First-principles data

## Ga3B2P3Sb2 (R3m)
PBEsol results
volume per atom: 19.3 Å3/atom

## monoclinic ordered Si<sub>0.5</sub>Ge<sub>0.5</sub>C (Cm)
PET-MAD-S 1.6+D3(BJ) (machine-learned potential) results
volume per atom: 11.0 Å3/atom